| crystal | system | theory | remark | initial-state component of the Br 3d5/2 binding energy shift with respect to Br bound to Ti in gaseous TiBr4 [eV] |
|---|---|---|---|---|
| bare Si(100), with buckled dimers (p(2×2)) | Br atom (in Br3Ti; bonded to Ti) of reacted TiBr4 (split into Br3Ti (on Si) and Br (on Si)), coverage 0.85 per nm² | r2SCAN ΔSCF on r2SCAN+rVV10 geometries | not checked against measurements; other products may be lower | -0.23 |